Calculated properties

| crystal | symmetry | theory | lowest eigenvalue of the piezoelectric strain tensor d_3jk (field along polar axis 3) [pC/N] | k²_max (thickness-shear mode) [%] | max. clamped-film piezoelectric constant e31,f [C/m2] | maximum piezoelectric energy-harvesting FOM (e31,f)²/(ε_0ε_r) [GPa] |
|---|---|---|---|---|---|---|
| LaBiO3 | R3c | r²SCAN | -4.5 | 53.8 | 3.03 | 30.7 |